Relaxed structures from a DFT study of these cases:
- a Ga vacancy with added H near the interface of Al2SiO5 on GaN(0001)
- a Ga vacancy near the interface of Al2SiO5 on GaN(0001)

They can include metastable forms and reference structures, such as a clean host or a free molecule. Learned potentials proposed many of the starting structures, and made any amorphous part.

A periodic cell (Al30Ga74H5N75O76Si15, charge -2), relaxed in r2SCAN:
275
Lattice="11.4785 0 0 -0.4415 11.47 0 0.5053 -0.5656 23.5528" pbc="T T T"
N 3.594 0.919 0.019
N 7.245 8.607 0.026
N 1.002 10.133 0.033
N 0.475 1.66 0.053
N 2.7 3.961 0.076
N 8.085 5.551 0.059
N 10.29 7.844 0.053
N 9.39 10.871 0.067
Ga 8.466 0.723 0.503
Ga 5.39 1.493 0.498
Ga 7.578 3.733 0.546
Ga 3.647 7.53 0.545
Ga 4.515 4.514 0.58
Ga 1.423 5.292 0.634
Ga 9.883 6.003 0.614
Ga 6.704 6.824 0.618
Ga 5.853 9.829 0.562
Ga 2.826 10.552 0.599
Ga 2.252 2.189 0.69
Ga 10.694 3 0.654
Ga 0.592 8.328 0.66
Ga 8.942 9.079 0.719
Ga -0.323 11.377 0.722
N 8.48 0.685 2.474
N 5.404 1.442 2.466
N 7.609 3.736 2.496
N 4.519 4.495 2.533
N 3.626 7.558 2.524
N 5.853 9.881 2.514
N 2.301 2.187 2.604
N 10.7 2.978 2.589
N 1.434 5.295 2.57
N 9.838 6.038 2.558
N 6.734 6.809 2.559
N 0.571 8.33 2.585
N 8.959 9.098 2.625
N 2.766 10.615 2.551
N -0.335 11.375 2.632
Ga 6.722 0.185 3.177
Ga 3.655 0.925 3.208
Ga 8.917 2.468 3.182
Ga 5.843 3.228 3.166
Ga 2.761 3.997 3.201
Ga 11.152 4.767 3.227
Ga 8.054 5.523 3.183
Ga 4.962 6.281 3.181
Ga 1.895 7.058 3.241
Ga 10.281 7.812 3.243
Ga 7.164 8.591 3.206
Ga 4.091 9.336 3.186
Ga 1.014 10.111 3.248
Ga 9.359 10.893 3.234
Ga 0.54 1.7 3.262
N 6.728 0.182 5.126
N 8.936 2.46 5.127
N 5.851 3.225 5.097
N 2.741 3.989 5.13
N 8.064 5.514 5.111
N 4.965 6.284 5.111
N 7.167 8.606 5.129
N 4.083 9.346 5.138
N 3.642 0.931 5.155
N 0.549 1.692 5.195
N 11.154 4.759 5.16
N 1.884 7.061 5.175
N 10.278 7.825 5.179
N 1 10.117 5.187
N 9.376 10.889 5.168
Ga 11.584 -0.092 5.841
Ga 8.49 0.689 5.801
Ga 5.406 1.468 5.797
Ga 2.327 2.221 5.83
Ga 10.697 2.977 5.797
Ga 7.601 3.742 5.771
Ga 4.521 4.509 5.82
Ga 1.448 5.267 5.809
Ga 9.813 6.03 5.798
Ga 6.723 6.799 5.811
Ga 3.676 7.545 5.79
Ga 0.569 8.332 5.843
Ga 8.923 9.092 5.812
Ga 5.845 9.861 5.799
Ga 2.773 10.616 5.832
N 8.51 0.69 7.745
N 5.407 1.445 7.732
N 10.703 2.971 7.743
N 7.611 3.733 7.713
N 4.47 4.406 7.67
N 1.446 5.269 7.749
N 9.86 6.022 7.728
N 6.838 6.851 7.658
N 3.626 7.594 7.725
N 5.846 9.868 7.745
N 11.581 -0.1 7.798
N 2.29 2.184 7.785
N 0.59 8.346 7.79
N 8.963 9.119 7.751
N 2.766 10.605 7.789
H 4.324 6.914 8.068
Ga 5.796 3.307 8.346
Ga 8.01 5.565 8.295
Ga 6.726 0.191 8.351
Ga 3.656 0.932 8.398
Ga 0.53 1.692 8.398
Ga 8.93 2.487 8.371
Ga 2.808 4.018 8.385
Ga 11.168 4.757 8.364
Ga 1.908 7.035 8.422
Ga 10.274 7.816 8.356
Ga 7.164 8.539 8.357
Ga 4.104 9.326 8.449
Ga 9.361 10.87 8.428
Ga 1.005 10.131 8.472
N 8.07 5.548 10.232
N 6.714 0.223 10.281
N 8.946 2.495 10.338
N 5.812 3.261 10.306
N 11.172 4.757 10.323
N 10.301 7.812 10.296
N 7.156 8.571 10.309
N 3.638 0.921 10.373
N 0.499 1.69 10.369
N 2.731 3.996 10.366
N 1.893 7.065 10.354
N 4.071 9.31 10.395
N 9.312 10.863 10.408
N 4.899 6.28 10.516
N 0.982 10.172 10.49
Ga 7.582 3.807 10.835
Ga 9.815 6.039 10.839
Ga 6.651 6.76 10.841
Ga 5.403 1.479 10.922
Ga 2.291 2.209 10.879
Ga 0.57 8.323 10.944
Ga 5.855 9.871 10.897
Ga 11.486 -0.068 11.043
Ga 8.441 0.719 10.954
Ga 10.697 3.009 10.969
Ga 4.504 4.551 10.994
Ga 1.449 5.302 10.959
Ga 8.905 9.011 11.005
Ga 2.823 10.602 11.101
Ga 3.664 7.513 11.165
H 9.1 8.725 12.498
O 5.991 10.318 12.623
O 7.576 3.837 12.697
O 9.81 5.682 12.706
O 6.925 6.461 12.675
O 8.342 1.086 12.837
O 5.45 1.816 12.803
O 2.231 2.068 12.753
O 0.867 8.208 12.768
O 11.082 0.368 12.913
O 11.103 3.159 12.894
O 4.12 4.144 12.939
O 1.204 5.465 12.883
O 3.295 10.528 12.885
O 3.519 7.222 12.997
Al 7.104 2.272 13.395
Al 0.612 1.774 13.506
Al 11.156 4.839 13.474
Al 8.203 5.44 13.483
Al 3.865 2.27 13.595
Al 2.143 6.666 13.835
Al 9.5 0.184 13.88
O 8.13 10.101 14.03
Si 6.444 10.075 14.107
Si 0.532 8.849 14.201
Al 6.375 7.052 14.26
Si 4.274 4.77 14.447
Si 2.867 10.838 14.383
O 1.339 10.225 14.456
O 10.492 8.948 14.569
O 3.457 0.938 14.694
O 8.148 7.043 14.662
O 5.964 8.649 14.671
O 5.554 5.619 14.826
O 8.721 4.487 14.883
Al 8.826 8.648 14.868
O 7.102 2.396 15.076
O 2.944 5.509 15.127
O 1.129 7.558 15.106
O 6.466 -0.279 15.17
O 0.768 1.716 15.188
O 4.108 3.264 15.163
O 11.182 5.245 15.265
O 9.716 0.745 15.471
O 3.545 10.296 15.848
Si 9.747 4.76 16.016
Al 0.082 6.755 16.442
O 8.617 9.238 16.449
Al 1.044 0.805 16.563
Si 6.654 2.437 16.565
Al 5.598 -0.376 16.65
Al 3.614 2.377 16.721
O 10.087 3.36 16.836
O 5.296 1.511 16.85
O 1.756 3.506 16.941
O 0.74 10.561 16.883
Al 9.479 1.399 16.996
Al 2.769 5.029 16.959
O 9.694 6.104 16.966
O 6.578 3.889 17.215
O 2.662 0.97 17.314
O 1.455 6.173 17.421
Al 2.642 10.634 17.394
O 7.762 1.612 17.519
O 11.147 8.126 17.457
Al 11.702 3.237 17.672
O 3.885 6.605 17.695
O 6.706 6.779 17.742
O 3.976 3.86 17.767
O 6.518 10.132 17.773
O 11.295 1.388 17.873
Si 8.132 9.706 17.855
Si 0.378 9.416 17.991
Al 8.427 6.737 18.228
O 2.017 9.052 18.201
O 4.194 10.802 18.223
O 9.343 -0.275 18.26
Al 2.403 7.316 18.445
Si 5.313 6.892 18.524
Al 5.535 4.066 18.593
O 8.425 8.443 18.845
O 11.31 4.105 19.125
Al 10.738 0.161 19.248
Al 5.426 10.059 19.221
O 11.234 10.205 19.22
O 8.821 5.307 19.275
O 4.957 8.299 19.277
Al 7.542 1.724 19.376
O 9.168 2.539 19.416
O 5.371 5.573 19.548
O 6.202 2.811 19.633
Si 9.762 4.083 19.644
O 7.075 0.086 19.969
O 2.066 6.955 20.053
O 10.686 0.903 20.902
O 5.352 10.015 21.081
O 1.75 -0.377 21.294
O 7.681 1.981 21.329
O 1.421 2.561 21.297
O 10.132 3.8 21.271
O 2.33 4.721 21.301
O 9.395 7.306 21.287
O 6.362 7.488 21.33
O 2.934 9.042 21.349
O 8.042 9.857 21.327
O 4.613 2.614 21.402
O 0.243 8.639 21.442
Al 9.445 2.137 21.546
Si 6.248 2.931 21.509
O 6.708 4.474 21.486
Al 5.676 5.867 21.505
O 0.27 6.011 21.456
Si 2.43 6.348 21.495
O 4.059 6.675 21.491
Al 4.612 8.429 21.528
Si 6.755 10.801 21.476
Al 0.465 4.227 21.578
Al 7.935 8.139 21.682
Al 0.836 0.985 21.756
Al 3.053 3.2 21.789
Si 1.527 9.587 21.815
Si 10.878 7.31 21.853
H 4.049 0.351 22.552
H 8.555 4.999 22.592
H 9.901 10.231 22.601
N 7.184 -0.341 23.243
N 9.476 1.929 23.428
N 6.321 2.688 23.401
N 2.319 6.52 23.359
N 11.698 4.164 23.506
N 5.481 5.713 23.512
N 4.635 8.732 23.484

A periodic cell (Al30Ga74H5N75O76Si15, charge -1, net moment 1 μB), relaxed in r2SCAN:
275
Lattice="11.4785 0 0 -0.4415 11.47 0 0.5053 -0.5656 23.5528" pbc="T T T"
N 3.596 0.924 0.024
N 7.247 8.609 0.027
N 1.003 10.135 0.033
N 0.477 1.663 0.056
N 2.703 3.962 0.081
N 8.086 5.553 0.065
N 10.291 7.847 0.054
N 9.392 10.874 0.068
Ga 8.468 0.725 0.498
Ga 5.393 1.495 0.497
Ga 7.58 3.734 0.544
Ga 3.648 7.534 0.536
Ga 10.695 3.003 0.65
Ga 4.516 4.517 0.579
Ga 1.426 5.294 0.631
Ga 9.886 6.006 0.609
Ga 6.707 6.828 0.614
Ga 5.857 9.833 0.554
Ga 2.827 10.554 0.588
Ga 2.253 2.192 0.69
Ga 0.593 8.331 0.655
Ga 8.945 9.082 0.715
Ga -0.321 11.379 0.719
N 8.483 0.688 2.475
N 5.406 1.445 2.473
N 7.609 3.738 2.503
N 4.521 4.498 2.544
N 3.627 7.562 2.524
N 5.858 9.884 2.511
N 2.767 10.619 2.547
N 2.304 2.192 2.611
N 10.702 2.979 2.591
N 1.438 5.293 2.576
N 9.841 6.039 2.559
N 6.737 6.812 2.563
N 0.572 8.333 2.583
N 8.962 9.1 2.625
N -0.332 11.377 2.633
Ga 6.727 0.186 3.169
Ga 3.656 0.923 3.199
Ga 8.921 2.468 3.176
Ga 5.846 3.228 3.16
Ga 2.763 3.998 3.197
Ga 11.153 4.768 3.22
Ga 8.058 5.525 3.176
Ga 4.964 6.291 3.164
Ga 1.894 7.061 3.229
Ga 10.283 7.815 3.236
Ga 7.168 8.596 3.198
Ga 4.094 9.343 3.169
Ga 1.016 10.112 3.242
Ga 9.362 10.895 3.228
Ga 0.54 1.7 3.255
N 6.733 0.186 5.126
N 8.938 2.463 5.127
N 5.846 3.231 5.113
N 8.066 5.516 5.113
N 4.968 6.293 5.114
N 7.17 8.609 5.128
N 4.089 9.356 5.124
N 3.644 0.929 5.154
N 0.553 1.694 5.196
N 2.759 3.99 5.151
N 11.16 4.759 5.16
N 1.881 7.058 5.167
N 10.28 7.827 5.177
N 1.004 10.117 5.186
N 9.38 10.891 5.168
Ga 11.587 -0.093 5.836
Ga 8.496 0.69 5.796
Ga 5.406 1.457 5.781
Ga 2.327 2.211 5.817
Ga 10.7 2.978 5.792
Ga 7.611 3.743 5.766
Ga 4.532 4.524 5.754
Ga 1.447 5.272 5.803
Ga 9.82 6.033 5.788
Ga 6.736 6.809 5.795
Ga 3.672 7.56 5.766
Ga 0.57 8.334 5.837
Ga 8.928 9.096 5.805
Ga 5.846 9.864 5.79
Ga 2.774 10.613 5.827
N 8.509 0.693 7.742
N 5.394 1.466 7.725
N 10.711 2.974 7.74
N 7.614 3.731 7.713
N 4.503 4.462 7.7
N 1.449 5.269 7.75
N 9.855 6.025 7.722
N 6.809 6.831 7.655
N 3.505 7.707 7.667
N 8.949 9.114 7.749
N 5.841 9.877 7.739
N 11.585 -0.093 7.797
N 2.32 2.212 7.783
N 0.575 8.351 7.788
N 2.762 10.621 7.789
H 4.777 5.385 8.064
Ga 6.729 0.194 8.347
Ga 8.021 5.563 8.296
Ga 3.654 0.927 8.415
Ga 0.537 1.696 8.399
Ga 8.944 2.481 8.375
Ga 5.852 3.245 8.376
Ga 2.756 4.012 8.42
Ga 11.159 4.759 8.367
Ga 1.889 7.036 8.435
Ga 10.264 7.819 8.36
Ga 7.146 8.535 8.352
Ga 9.359 10.868 8.427
Ga 4.109 9.336 8.458
Ga 1.004 10.132 8.476
N 8.068 5.543 10.226
N 6.712 0.222 10.271
N 8.948 2.491 10.337
N 5.811 3.253 10.313
N 11.169 4.754 10.321
N 10.297 7.809 10.298
N 7.145 8.562 10.3
N 3.639 0.913 10.383
N 0.502 1.687 10.364
N 2.731 3.991 10.375
N 1.885 7.056 10.355
N 4.072 9.301 10.396
N 9.309 10.858 10.405
N 4.89 6.247 10.468
N 0.98 10.168 10.492
Ga 7.59 3.803 10.846
Ga 9.814 6.037 10.845
Ga 6.646 6.752 10.829
Ga 5.404 1.462 10.942
Ga 2.287 2.197 10.894
Ga 5.854 9.868 10.899
Ga 11.483 -0.072 11.047
Ga 8.439 0.714 10.958
Ga 10.697 3.005 10.976
Ga 4.501 4.533 11.041
Ga 1.437 5.299 10.977
Ga 0.566 8.32 10.952
Ga 8.896 9.007 11.003
Ga 3.662 7.496 11.142
Ga 2.82 10.586 11.115
H 9.07 8.707 12.493
O 6.001 10.352 12.611
O 7.569 3.835 12.7
O 9.8 5.678 12.703
O 6.894 6.444 12.658
O 8.344 1.088 12.834
O 5.45 1.815 12.807
O 2.228 2.069 12.758
O 0.886 8.195 12.769
O 11.081 0.367 12.909
O 11.1 3.155 12.892
O 4.121 4.137 12.941
O 1.193 5.456 12.886
O 3.3 10.488 12.89
O 3.529 7.172 12.967
Al 7.107 2.268 13.405
Al 0.608 1.771 13.515
Al 11.141 4.834 13.486
Al 8.191 5.444 13.489
Al 3.862 2.255 13.609
Al 2.141 6.662 13.829
Al 9.498 0.179 13.881
O 8.126 10.098 14.025
Si 6.439 10.082 14.098
Al 6.351 7.051 14.244
Si 0.53 8.839 14.2
Si 2.865 10.817 14.386
Si 4.269 4.764 14.455
O 10.483 8.928 14.543
O 1.331 10.218 14.451
O 8.126 7.041 14.637
O 5.941 8.652 14.634
O 3.455 0.916 14.681
O 5.553 5.611 14.823
O 8.733 4.485 14.876
Al 8.818 8.64 14.861
O 7.104 2.398 15.081
O 2.942 5.509 15.126
O 1.131 7.553 15.103
O 6.461 -0.279 15.166
O 0.77 1.721 15.194
O 4.098 3.256 15.164
O 11.183 5.244 15.271
O 9.717 0.747 15.467
O 3.542 10.284 15.851
Si 9.746 4.758 16.023
Al 0.081 6.756 16.446
O 8.607 9.227 16.441
Al 1.048 0.813 16.571
Si 6.658 2.44 16.572
Al 5.598 -0.375 16.652
Al 3.616 2.389 16.745
O 10.087 3.363 16.845
O 5.298 1.516 16.852
O 0.742 10.568 16.883
Al 9.481 1.387 16.999
O 1.759 3.508 16.958
Al 2.768 5.037 16.97
O 9.687 6.109 16.963
O 6.584 3.894 17.218
O 2.669 0.974 17.315
O 1.453 6.178 17.426
O 11.144 8.135 17.445
Al 2.643 10.636 17.398
O 7.766 1.614 17.523
Al 11.701 3.24 17.684
O 3.884 6.612 17.699
O 6.703 6.786 17.742
O 3.985 3.873 17.77
Si 8.131 9.705 17.848
O 6.517 10.134 17.768
O 11.295 1.391 17.878
Si 0.377 9.421 17.988
O 9.349 -0.277 18.247
Al 8.424 6.741 18.23
O 2.014 9.056 18.204
O 4.195 10.806 18.224
Al 2.401 7.323 18.449
Si 5.312 6.899 18.528
Al 5.545 4.076 18.597
O 8.425 8.448 18.845
O 11.309 4.108 19.139
Al 5.429 10.066 19.222
O 11.233 10.204 19.221
Al 10.737 0.158 19.251
O 8.818 5.311 19.276
O 4.958 8.304 19.286
Al 7.54 1.727 19.379
O 9.164 2.543 19.435
O 6.202 2.816 19.637
O 5.374 5.581 19.553
Si 9.758 4.09 19.654
O 7.083 0.085 19.964
O 2.069 6.958 20.056
O 10.684 0.903 20.904
O 5.355 10.023 21.083
O 1.751 -0.373 21.295
O 7.674 1.974 21.338
O 1.42 2.564 21.301
O 10.128 3.809 21.281
O 2.333 4.722 21.305
O 9.397 7.305 21.288
O 6.364 7.491 21.334
O 8.047 9.861 21.332
O 4.614 2.609 21.41
O 0.244 8.642 21.443
O 2.936 9.046 21.352
Al 9.442 2.14 21.54
Si 6.247 2.931 21.511
O 6.707 4.474 21.494
Al 5.678 5.87 21.503
O 0.277 6.014 21.461
Si 2.431 6.349 21.496
O 4.06 6.677 21.498
Al 4.615 8.432 21.519
Si 6.759 10.806 21.475
Al 0.465 4.229 21.573
Al 7.939 8.142 21.678
Al 0.835 0.988 21.755
Al 3.054 3.2 21.79
Si 1.528 9.59 21.811
Si 10.88 7.312 21.852
H 4.051 0.361 22.556
H 8.556 4.999 22.597
H 9.903 10.234 22.602
N 7.187 -0.339 23.247
N 9.477 1.933 23.429
N 6.322 2.69 23.411
N 2.321 6.521 23.364
N 11.701 4.166 23.508
N 5.483 5.715 23.52
N 4.638 8.736 23.484

A periodic cell (Al30Ga74H5N75O76Si15), relaxed in r2SCAN:
275
Lattice="11.4785 0 0 -0.4415 11.47 0 0.5053 -0.5656 23.5528" pbc="T T T"
N 3.594 0.924 0.025
N 7.246 8.609 0.032
N 1.003 10.136 0.035
N 0.476 1.664 0.058
N 2.702 3.963 0.082
N 8.084 5.554 0.07
N 10.291 7.847 0.057
N 9.391 10.874 0.071
Ga 8.466 0.726 0.494
Ga 5.391 1.495 0.493
Ga 7.578 3.734 0.542
Ga 3.646 7.535 0.53
Ga 10.694 3.004 0.646
Ga 4.514 4.517 0.577
Ga 1.424 5.295 0.627
Ga 9.885 6.006 0.605
Ga 6.704 6.83 0.612
Ga 5.855 9.835 0.552
Ga 2.826 10.554 0.586
Ga 2.251 2.192 0.686
Ga 0.593 8.332 0.653
Ga 8.945 9.083 0.713
Ga -0.322 11.379 0.716
N 8.481 0.689 2.477
N 5.404 1.446 2.474
N 7.607 3.739 2.507
N 4.518 4.5 2.548
N 3.625 7.563 2.525
N 5.856 9.885 2.515
N 2.766 10.618 2.549
N 2.302 2.191 2.611
N 10.7 2.98 2.592
N 1.435 5.294 2.578
N 9.838 6.04 2.562
N 6.734 6.813 2.569
N 0.573 8.332 2.587
N 8.961 9.101 2.629
N -0.334 11.378 2.634
Ga 6.724 0.189 3.164
Ga 3.654 0.923 3.194
Ga 0.538 1.7 3.249
Ga 8.919 2.468 3.17
Ga 5.843 3.228 3.154
Ga 2.758 3.996 3.189
Ga 11.151 4.768 3.213
Ga 8.056 5.526 3.167
Ga 4.957 6.292 3.158
Ga 1.896 7.06 3.228
Ga 10.284 7.816 3.229
Ga 7.166 8.6 3.189
Ga 4.092 9.342 3.168
Ga 1.016 10.114 3.237
Ga 9.361 10.898 3.222
N 6.73 0.19 5.127
N 8.934 2.466 5.128
N 5.842 3.234 5.114
N 8.062 5.519 5.119
N 4.961 6.297 5.119
N 7.17 8.61 5.131
N 4.087 9.356 5.128
N 3.641 0.931 5.155
N 0.549 1.695 5.196
N 2.753 3.99 5.15
N 11.155 4.76 5.161
N 1.881 7.058 5.171
N 10.281 7.828 5.178
N 1.002 10.118 5.186
N 9.377 10.893 5.167
Ga 4.523 4.52 5.743
Ga 11.586 -0.092 5.829
Ga 8.493 0.692 5.791
Ga 5.402 1.459 5.776
Ga 2.322 2.209 5.811
Ga 10.697 2.978 5.787
Ga 7.606 3.74 5.76
Ga 1.442 5.273 5.798
Ga 9.821 6.036 5.776
Ga 6.725 6.812 5.756
Ga 3.665 7.569 5.803
Ga 0.573 8.336 5.832
Ga 8.933 9.1 5.791
Ga 5.841 9.871 5.78
Ga 2.772 10.614 5.823
N 6.873 6.853 7.636
N 8.507 0.692 7.741
N 5.39 1.472 7.725
N 10.705 2.975 7.739
N 7.609 3.73 7.715
N 4.494 4.466 7.697
N 1.44 5.273 7.748
N 9.847 6.03 7.718
N 3.559 7.656 7.696
N 8.957 9.108 7.744
N 5.837 9.88 7.735
N 11.583 -0.096 7.795
N 2.316 2.21 7.782
N 0.579 8.351 7.789
N 2.761 10.624 7.788
H 4.727 5.407 8.032
Ga 6.724 0.201 8.344
Ga 8.041 5.532 8.307
Ga 3.653 0.927 8.416
Ga 0.534 1.695 8.396
Ga 8.943 2.475 8.376
Ga 5.845 3.248 8.376
Ga 2.745 4.008 8.414
Ga 11.16 4.753 8.369
Ga 1.923 7.039 8.421
Ga 10.273 7.815 8.364
Ga 7.151 8.574 8.353
Ga 4.096 9.309 8.442
Ga 9.36 10.875 8.427
Ga 1.007 10.134 8.476
N 8.073 5.543 10.229
N 6.712 0.227 10.267
N 8.946 2.493 10.338
N 5.81 3.259 10.314
N 11.169 4.754 10.319
N 1.891 7.054 10.348
N 10.301 7.809 10.298
N 7.147 8.574 10.292
N 3.638 0.915 10.384
N 0.499 1.689 10.361
N 2.732 3.996 10.371
N 4.071 9.303 10.389
N 9.309 10.86 10.404
N 0.98 10.169 10.49
N 4.91 6.254 10.565
Ga 6.694 6.775 10.839
Ga 5.403 1.461 10.944
Ga 2.283 2.196 10.894
Ga 7.591 3.798 10.855
Ga 9.825 6.038 10.857
Ga 5.846 9.88 10.896
Ga 8.438 0.715 10.964
Ga 10.697 3.004 10.982
Ga 1.434 5.301 10.979
Ga 0.571 8.324 10.951
Ga 8.904 9.018 11.002
Ga 11.485 -0.068 11.052
Ga 4.491 4.498 11.064
Ga 2.817 10.591 11.119
Ga 3.635 7.534 11.151
H 9.048 8.682 12.486
O 6.008 10.355 12.605
O 7.555 3.84 12.704
O 9.794 5.673 12.705
O 6.886 6.454 12.658
O 8.343 1.09 12.835
O 5.447 1.815 12.804
O 2.225 2.072 12.755
O 0.9 8.183 12.762
O 11.08 0.368 12.907
O 11.097 3.154 12.89
O 4.12 4.136 12.94
O 1.19 5.449 12.883
O 3.302 10.448 12.888
O 3.534 7.157 12.959
Al 7.104 2.265 13.412
Al 0.607 1.771 13.521
Al 11.137 4.829 13.496
Al 8.189 5.433 13.503
Al 3.856 2.237 13.614
Al 2.142 6.648 13.834
Al 9.497 0.18 13.885
O 8.127 10.093 14.017
Si 6.439 10.084 14.096
Si 0.531 8.826 14.194
Al 6.337 7.051 14.258
O 1.326 10.206 14.444
Si 2.865 10.794 14.384
Si 4.27 4.749 14.463
O 10.479 8.904 14.515
O 8.114 7.034 14.624
O 5.932 8.654 14.625
O 3.451 0.892 14.66
O 5.561 5.594 14.813
O 8.749 4.478 14.876
Al 8.818 8.636 14.859
O 7.103 2.404 15.083
O 2.949 5.506 15.126
O 1.135 7.544 15.097
O 6.462 -0.276 15.16
O 0.775 1.728 15.196
O 4.09 3.242 15.16
O 11.189 5.241 15.274
O 9.718 0.75 15.467
O 3.544 10.273 15.848
Si 9.755 4.754 16.032
Al 0.083 6.755 16.45
O 8.603 9.221 16.434
Al 1.055 0.82 16.576
Si 6.664 2.441 16.578
Al 5.602 -0.373 16.652
Al 3.62 2.398 16.766
O 5.301 1.52 16.851
O 10.096 3.364 16.856
O 0.747 10.573 16.879
Al 9.486 1.376 17.008
O 1.767 3.51 16.975
Al 2.772 5.043 16.985
O 9.686 6.112 16.958
O 6.594 3.897 17.218
O 2.678 0.976 17.311
O 1.454 6.183 17.429
O 11.143 8.145 17.427
Al 2.647 10.635 17.396
O 7.77 1.613 17.525
Al 11.707 3.241 17.702
O 3.885 6.614 17.699
O 6.703 6.789 17.733
O 3.998 3.884 17.77
Si 8.132 9.705 17.844
O 6.52 10.137 17.762
O 11.3 1.391 17.883
Si 0.379 9.425 17.982
O 9.356 -0.278 18.238
Al 8.423 6.741 18.231
O 2.015 9.058 18.2
O 4.199 10.808 18.22
Si 5.315 6.904 18.527
Al 2.405 7.329 18.453
Al 5.558 4.084 18.6
O 8.427 8.449 18.841
O 11.311 4.109 19.156
Al 5.433 10.07 19.221
O 11.236 10.201 19.219
Al 10.741 0.155 19.255
O 8.818 5.311 19.273
O 4.959 8.308 19.284
Al 7.54 1.727 19.382
O 9.164 2.543 19.441
O 6.203 2.818 19.638
O 5.382 5.588 19.553
Si 9.756 4.091 19.66
O 7.088 0.082 19.961
O 2.069 6.961 20.057
O 10.683 0.902 20.906
O 5.355 10.025 21.084
O 1.75 -0.372 21.297
O 7.669 1.97 21.341
O 1.419 2.565 21.302
O 10.121 3.812 21.288
O 2.333 4.723 21.305
O 9.396 7.302 21.291
O 6.363 7.494 21.338
O 8.048 9.862 21.337
O 4.614 2.608 21.413
O 0.241 8.645 21.446
O 2.936 9.046 21.355
Al 9.439 2.14 21.539
Si 6.245 2.931 21.511
O 6.705 4.474 21.497
Al 5.678 5.872 21.501
O 0.281 6.017 21.465
Si 2.429 6.35 21.496
O 4.059 6.678 21.501
Al 4.614 8.435 21.518
Si 6.76 10.806 21.475
Al 0.464 4.229 21.566
Al 7.938 8.142 21.68
Al 0.834 0.988 21.755
Al 3.054 3.201 21.788
Si 1.527 9.591 21.811
Si 10.88 7.313 21.852
H 4.05 0.36 22.557
H 8.553 5.001 22.602
H 9.901 10.233 22.605
N 7.186 -0.339 23.249
N 9.474 1.933 23.431
N 6.32 2.691 23.415
N 2.321 6.521 23.367
N 11.699 4.168 23.509
N 5.482 5.716 23.524
N 4.637 8.737 23.487
